{"formula": "Pnma NiSi(111) on R-3m SnSb2Te4(0001)", "xc": "r²SCAN+rVV10", "remark": "this method failed a lab check: work of separation", "work of separation [J/m²]": 1.20}
{"formula": "In(101)/Mo2N(001) interface", "xc": "r²SCAN+rVV10", "work of separation [J/m²]": 2.04, "work of adhesion (at most twice the metal's surface energy) [J/m²]": 1.03, "contact angle [degrees]": 0, "spacing [Å]": 2.10}
{"formula": "Pbcn Mo2C(010)/P2_1/m HfSe3(001) interface", "xc": "r²SCAN+rVV10", "remark": "this method failed a lab check: work of separation", "work of separation [J/m²]": 1.82}
{"formula": "C2/m NbSb2(10-1) on Pm-3m ZrIr3(111)", "xc": "r²SCAN+rVV10", "work of separation [J/m²]": 2.55, "shortest distance across [Å]": 2.53, "contact potential [eV]": 0.0610}
{"formula": "F-43m GaN(110)/F-43m GaAs(110) interface", "xc": "r²SCAN+rVV10", "work of separation [J/m²]": 1.39, "shortest distance across [Å]": 1.94, "interface dipole [eV]": -0.238}
{"formula": "Pmmn Cu3Al(100) on P-3m1 Co2AlSi2(0001)", "xc": "r²SCAN+rVV10", "work of separation [J/m²]": 2.75, "shortest distance across [Å]": 2.20, "contact potential [eV]": -0.165}
{"formula": "Im-3m Mo(100)/R-3m B(01-12) interface", "xc": "r²SCAN+rVV10", "remark": "this method failed a lab check: work of separation", "work of separation [J/m²]": 4.87}
{"formula": "I4/mmm Mn2Au(001)/F-43m TbNiSb(100) interface", "xc": "r²SCAN+rVV10", "remark": "this method failed a lab check: work of separation", "work of separation [J/m²]": 2.42}